Calculated properties

C2ClFLa2N4 (Pm, No. 6) by AM05 -> formation energy per atom -1.57 eV per atom